## Sr3Al2SnSi (Imm2)
DFT-r2SCAN results
plasma frequency: 2.30 eV
root mean square (RMS) electron velocity on the Fermi surface: 4.60 ×10⁵ m/s
λ × ρ_0: 44.9 ×10⁻¹⁶ Ω m²
ω_p,min: 0.82 eV
ω_p,max: 2.92 eV
best-axis ρλ: 26.3 ×10⁻¹⁶ Ω m²

## UCo4B4 (P42/nmc)
DFT-r2SCAN results
plasma frequency: 1.81 eV
root mean square (RMS) electron velocity on the Fermi surface: 1.76 ×10⁵ m/s
λ × ρ_0: 31.3 ×10⁻¹⁶ Ω m²
ω_p,min: 1.40 eV
ω_p,max: 1.99 eV
best-axis ρλ: 27.3 ×10⁻¹⁶ Ω m²

## Ti₃Ni₂Si₄ (C2/m)
DFT-r2SCAN results
plasma frequency: 2.53 eV
root mean square (RMS) electron velocity on the Fermi surface: 2.78 ×10⁵ m/s
λ × ρ_0: 22.9 ×10⁻¹⁶ Ω m²
ω_p,min: 2.13 eV
ω_p,max: 3.17 eV
best-axis ρλ: 14.8 ×10⁻¹⁶ Ω m²

## Ca₂PdAu (Fm3̄m)
DFT-r2SCAN results
plasma frequency: 5.62 eV
root mean square (RMS) electron velocity on the Fermi surface: 7.15 ×10⁵ m/s
λ × ρ_0: 12.8 ×10⁻¹⁶ Ω m²

## Ca₂Pt₄Al₃Ge (P4̄m2)
DFT-r2SCAN results
plasma frequency: 4.40 eV
root mean square (RMS) electron velocity on the Fermi surface: 5.28 ×10⁵ m/s
λ × ρ_0: 14.2 ×10⁻¹⁶ Ω m²
ω_p,min: 3.02 eV
ω_p,max: 4.95 eV
best-axis ρλ: 11.0 ×10⁻¹⁶ Ω m²

## 1T-lithium vanadium disulfide
DFT-r2SCAN results
plasma frequency: 0.53 eV
root mean square (RMS) electron velocity on the Fermi surface: 1.38 ×10⁵ m/s
λ × ρ_0: 262 ×10⁻¹⁶ Ω m²
ω_p,min: 0.38 eV
ω_p,max: 0.59 eV
best-axis ρλ: 217 ×10⁻¹⁶ Ω m²

## ZnCo₄S₈ (F4̄3m)
DFT-r2SCAN results
plasma frequency: 1.99 eV
root mean square (RMS) electron velocity on the Fermi surface: 1.63 ×10⁵ m/s
λ × ρ_0: 21.7 ×10⁻¹⁶ Ω m²

## NiPtZn₃Sn₂ (P6₃/mmc)
DFT-r2SCAN results
plasma frequency: 5.50 eV
root mean square (RMS) electron velocity on the Fermi surface: 8.71 ×10⁵ m/s
λ × ρ_0: 14.5 ×10⁻¹⁶ Ω m²
ω_p,min: 4.44 eV
ω_p,max: 5.96 eV
best-axis ρλ: 12.4 ×10⁻¹⁶ Ω m²

## Ca₃SbO₆ (C2/m)
DFT-r2SCAN results
plasma frequency: 0.65 eV
root mean square (RMS) electron velocity on the Fermi surface: 1.32 ×10⁵ m/s
λ × ρ_0: 168 ×10⁻¹⁶ Ω m²
ω_p,min: 0.38 eV
ω_p,max: 0.84 eV
best-axis ρλ: 109 ×10⁻¹⁶ Ω m²

## MgZnMn4S8 (C2/m)
DFT-r2SCAN results
plasma frequency: 0.64 eV
root mean square (RMS) electron velocity on the Fermi surface: 1.95 ×10⁵ m/s
λ × ρ_0: 251 ×10⁻¹⁶ Ω m²
ω_p,min: 0.26 eV
ω_p,max: 0.81 eV
best-axis ρλ: 164 ×10⁻¹⁶ Ω m²

## Y5GeP4 (I4/m)
DFT-r2SCAN results
plasma frequency: 2.87 eV
root mean square (RMS) electron velocity on the Fermi surface: 4.41 ×10⁵ m/s
λ × ρ_0: 29.0 ×10⁻¹⁶ Ω m²
ω_p,min: 2.54 eV
ω_p,max: 3.42 eV
best-axis ρλ: 19.8 ×10⁻¹⁶ Ω m²

## Cu₂In (Fd3̄m)
DFT-r2SCAN results
plasma frequency: 6.53 eV
root mean square (RMS) electron velocity on the Fermi surface: 10.1 ×10⁵ m/s
λ × ρ_0: 12.2 ×10⁻¹⁶ Ω m²

## Cu₃Ag (C2/m)
DFT-r2SCAN results
plasma frequency: 8.44 eV
root mean square (RMS) electron velocity on the Fermi surface: 11.3 ×10⁵ m/s
λ × ρ_0: 7.93 ×10⁻¹⁶ Ω m²
ω_p,min: 8.23 eV
ω_p,max: 8.65 eV
best-axis ρλ: 7.67 ×10⁻¹⁶ Ω m²

## BaRh₂Si₂ (Fddd)
DFT-r2SCAN results
plasma frequency: 3.60 eV
root mean square (RMS) electron velocity on the Fermi surface: 4.31 ×10⁵ m/s
λ × ρ_0: 17.9 ×10⁻¹⁶ Ω m²
ω_p,min: 2.34 eV
ω_p,max: 4.15 eV
best-axis ρλ: 14.0 ×10⁻¹⁶ Ω m²

## YbPuRu₂ (R3̄m)
DFT-r2SCAN results
plasma frequency: 3.75 eV
root mean square (RMS) electron velocity on the Fermi surface: 3.02 ×10⁵ m/s
λ × ρ_0: 13.4 ×10⁻¹⁶ Ω m²
ω_p,min: 3.62 eV
ω_p,max: 4.01 eV
best-axis ρλ: 10.8 ×10⁻¹⁶ Ω m²

## La3RhC4 (C2/m)
DFT-r2SCAN results
plasma frequency: 2.12 eV
root mean square (RMS) electron velocity on the Fermi surface: 3.77 ×10⁵ m/s
λ × ρ_0: 44.2 ×10⁻¹⁶ Ω m²
ω_p,min: 1.79 eV
ω_p,max: 2.60 eV
best-axis ρλ: 30.3 ×10⁻¹⁶ Ω m²

## SrIrPtAl₅ (Imm2)
DFT-r2SCAN results
plasma frequency: 4.73 eV
root mean square (RMS) electron velocity on the Fermi surface: 6.44 ×10⁵ m/s
λ × ρ_0: 15.0 ×10⁻¹⁶ Ω m²
ω_p,min: 3.84 eV
ω_p,max: 5.57 eV
best-axis ρλ: 11.2 ×10⁻¹⁶ Ω m²

## Cu₃Sn (Cmcm)
DFT-r2SCAN results
plasma frequency: 6.43 eV
root mean square (RMS) electron velocity on the Fermi surface: 9.53 ×10⁵ m/s
λ × ρ_0: 11.8 ×10⁻¹⁶ Ω m²
ω_p,min: 5.76 eV
ω_p,max: 7.06 eV
best-axis ρλ: 10.0 ×10⁻¹⁶ Ω m²

## La₂Pt₉Ga₁₆ (Immm)
DFT-r2SCAN results
plasma frequency: 4.24 eV
root mean square (RMS) electron velocity on the Fermi surface: 6.21 ×10⁵ m/s
λ × ρ_0: 18.3 ×10⁻¹⁶ Ω m²
ω_p,min: 2.35 eV
ω_p,max: 6.11 eV
best-axis ρλ: 9.60 ×10⁻¹⁶ Ω m²

## Sc3AuC (P-6)
DFT-r2SCAN results
plasma frequency: 2.40 eV
root mean square (RMS) electron velocity on the Fermi surface: 2.05 ×10⁵ m/s
λ × ρ_0: 18.7 ×10⁻¹⁶ Ω m²
ω_p,min: 2.35 eV
ω_p,max: 2.51 eV
best-axis ρλ: 17.8 ×10⁻¹⁶ Ω m²

## HfZrRhPd (F-43m)
DFT-r2SCAN results
plasma frequency: 5.95 eV
root mean square (RMS) electron velocity on the Fermi surface: 5.46 ×10⁵ m/s
λ × ρ_0: 7.68 ×10⁻¹⁶ Ω m²

## La₂AgAl (P4/mmm)
DFT-r2SCAN results
plasma frequency: 3.57 eV
root mean square (RMS) electron velocity on the Fermi surface: 4.04 ×10⁵ m/s
λ × ρ_0: 18.5 ×10⁻¹⁶ Ω m²
ω_p,min: 3.31 eV
ω_p,max: 3.70 eV
best-axis ρλ: 16.2 ×10⁻¹⁶ Ω m²

## Pd₂SbTe₂ (C2/m)
DFT-r2SCAN results
plasma frequency: 5.64 eV
root mean square (RMS) electron velocity on the Fermi surface: 7.66 ×10⁵ m/s
λ × ρ_0: 12.6 ×10⁻¹⁶ Ω m²
ω_p,min: 4.02 eV
ω_p,max: 6.57 eV
best-axis ρλ: 9.53 ×10⁻¹⁶ Ω m²

## TaNbSe4 (C2/m)
r2SCAN+rVV10 results
plasma frequency: 4.09 eV
root mean square (RMS) electron velocity on the Fermi surface: 5.01 ×10⁵ m/s
λ × ρ_0: 15.5 ×10⁻¹⁶ Ω m²
ω_p,min: 2.30 eV
ω_p,max: 4.84 eV
best-axis ρλ: 11.8 ×10⁻¹⁶ Ω m²